Computed values

PET-OMat-S (machine-learned potential) gives Ti2VSi3 (Amm2) (-0.8% biaxial strain in the (100) plane) a lowest zone-centre optic mode frequency (negative when imaginary) of 153.2 cm^-1.

PBEsol predicts that Mg3Pd2Ag3 (P-62m) has a lowest zone-centre optic mode frequency (negative when imaginary) of 51.40 cm^-1, a phonon-limited in-plane resistivity ρab at 300 K of 4.731 μΩ·cm, a phonon-limited resistivity along the c axis at 300 K of 6.378 μΩ·cm, an electron-phonon coupling constant λ of 0.203 and an electronic mean free path ℓ at 300 K of 23.36 nm.